According to ωB97M-V/C-PCM//B3LYP-D4, Si-O bond breaking by HF₂⁻(aq) in a cluster model of hydrogen silsesquioxane (SiH₂(OH)-OSiH₃) (explicit solvation by 3 further H2O, 1 mol dm⁻³ etchant, by an associative mechanism) (remark: this method missed its lab check; no saddle was found, so a constrained structure stands in for it) has a ΔG‡ of the second TS (Si–O scission with H transfer, 25 °C) measured from the separated reactants of 41.0 kJ mol⁻¹.